revTPSS run on BiAg₂Pd₃ [Cmmm], in the Pd₃Ag₂Sn lattice finished: density of states within about 0.2 eV of the Fermi energy = 0.450 states/eV per atom
r²SCAN run on Nb₂Ta₆Sc [P3̄m1], +2% axial strain in the [112̄0] direction finished: density of states within about 0.2 eV of the Fermi energy = 1.130 states/eV per atom, strain-induced change in total energy = 2.739 meV/atom, uniaxial stress (+ tensile, − compressive) = 2.651 GPa
r²SCAN run on Pb₃Sn₅Si₂ [Imm2] finished: density of states within about 0.2 eV of the Fermi energy = 0.119 states/eV per atom
HSE06 run on Al₆Ag₂NiMo [Amm2] finished: density of states within about 0.2 eV of the Fermi energy = 0.198 states/eV per atom
r2SCAN+SOC run on Co2Pt7 [P-31m] finished: density of states within about 0.2 eV of the Fermi energy = 0.825 states/eV per atom, highest spin moment of any atom = 2.212 μB, magnitude of the largest atomic orbital magnetic moment = 0.107 μB
r2SCAN-L run on Rh₂BaS₆ [P3̄1m] finished: density of states within about 0.2 eV of the Fermi energy = 0.498 states/eV per atom
r2SCAN-L run on NiNbTa [Fmmm] finished: density of states within about 0.2 eV of the Fermi energy = 1.062 states/eV per atom
WC run on ScLuP₂ [R3̄m] finished: density of states within about 0.2 eV of the Fermi energy = 0.128 states/eV per atom